DFT results

Formula  System  Theory  Remark  Nuclear quadrupole coupling constant C_Q of ⁶⁷Zn [MHz]  Electric field gradient asymmetry parameter
melt-quenched amorphous InGaZnO4 (quench rate 3 K/ps)  Zn atom (with a share of the trapped electrons; neighbours O at 2.01, 2.01 and 2.01 Å; nearest metal In at 2.57 Å; 4.3 Å from the defect) at interstitial H (charge -1; as a hydroxyl; nearest metals Ga at 2.4 Å, In at 2.4 Å, Zn at 2.4 Å, In at 2.7 Å and Ga at 3.4 Å)  HSE06 on r2SCAN geometries  such values missed their lab check; a learned potential made the glass; metals trap two of the electrons, and in HSE06 such forms are almost never as stable as charge +1; includes a lasting rearrangement of the glass  8.5  0.16